Calculated properties

| formula | system | method | remark | result |
|---|---|---|---|---|
| low-cristobalite SiO2(101) (single-silanol coverage: 4.9 nm⁻²) | band of the rock of CH3 bonded to Si (mixed with the antisymmetric Si-C stretch of CH3 bonded to Si; the 2nd highest in wavenumber of 3 such; 2 modes per cell) at the reacting site before the step O-SiMe3* + AlMe3 → O-AlMe2* + SiMe4 (earlier: SiMe3(NMe2) binds at O-H and loses NMe2 as HNMe2), lateral cell size 1.6 nm² | r²SCAN+rVV10 | such values missed their lab check in r2SCAN+rVV10 | harmonic vibrational frequency of the band's lowest mode 758 cm⁻¹; ω_harm (highest mode of the band) 768 cm⁻¹ |
| a-HfO2 surface at a coverage of 6.7 OH/nm² | band of the Hf-O stretch of OH bonded to Hf (mixed with the bend of OH bonded to Hf; 2 modes per cell) at the reacting site before the step O-H* + MoO2Cl2 → O-MoO2Cl* + HCl, lateral cell size 1.2 nm² | r²SCAN+rVV10 | such values missed their lab check in r2SCAN+rVV10; one small patch, and a learned potential made the glass | harmonic vibrational frequency of the band's lowest mode 543 cm⁻¹; ω_harm (highest mode of the band) 575 cm⁻¹ |
| GaAs(110) with 1 ML OH atop surface Ga and 1 ML H atop surface As (one per site) | band of the bend of OH bonded to Ga (5 modes per cell) at the reacting site before the step O-H* + MoO2Cl2 → O-MoO2Cl* + HCl, lateral cell size 1.4 nm² | r²SCAN+rVV10 | - | harmonic vibrational frequency of the band's lowest mode 839 cm⁻¹; ω_harm (highest mode of the band) 855 cm⁻¹ |
| amorphous Si3N4 with 4.3 NH2 and 4.3 NH per nm² | band of the bend of NH bonded to two Si (mixed with the antisymmetric Si-N stretch of NH bonded to two Si; the 2nd highest in wavenumber of 3 such; 3 modes per cell), 1.2 nm² cell | r²SCAN+rVV10 | such values missed their lab check in r2SCAN+rVV10; one small patch, and a learned potential made the glass | harmonic vibrational frequency of the band's lowest mode 1080 cm⁻¹; ω_harm (highest mode of the band) 1137 cm⁻¹; harmonic wavenumber ν̃ probed by a surface-normal electric field 1130 cm⁻¹; ω_harm (E ∥ surface) 1106 cm⁻¹ |
| hydroxylated (0001) face of La2O3 in the hexagonal phase with an areal density of 10.0 OH per nm² | band of the bend of OH bonded to three La (the 3rd highest in wavenumber of 3 such; 2 modes per cell) at the reacting site before the step O-HfCl3* + H2O → O-HfCl2(OH)* + HCl (earlier: HfCl4 binds at O-H and loses Cl as HCl), lateral cell size 1.2 nm² | r²SCAN+rVV10 | such values missed their lab check in r2SCAN+rVV10; one of several forms of this termination; less sure, as it couples to atoms that were held | harmonic vibrational frequency of the band's lowest mode 575 cm⁻¹; ω_harm (highest mode of the band) 579 cm⁻¹ |
| H/Ge(111) at 1 ML coverage (one H atop each surface Ge) | band of the antisymmetric N-C stretch of CH3 bonded to N (3 modes per cell) at the reacting site after the step Ge-H* + Hf(NMe2)4 → Ge-Hf(NMe2)3* + HNMe2, lateral cell size 1.2 nm² | r²SCAN+rVV10 | the product may have lower forms | harmonic vibrational frequency of the band's lowest mode 1173 cm⁻¹; ω_harm (highest mode of the band) 1178 cm⁻¹ |
| Ru(0001), with a quarter layer of O in hcp hollows (2×2) | band of the antisymmetric C-H stretch of CH3 bonded to Pt (4 modes per cell) at the reacting site after the step Pt(MeCp)Me3 → Pt(MeCp)Me2* + Me*, 1.0 nm² cell | r²SCAN+rVV10 | such values missed their lab check in r2SCAN+rVV10; the product may have lower forms | harmonic vibrational frequency of the band's lowest mode 3084 cm⁻¹; ω_harm (highest mode of the band) 3125 cm⁻¹ |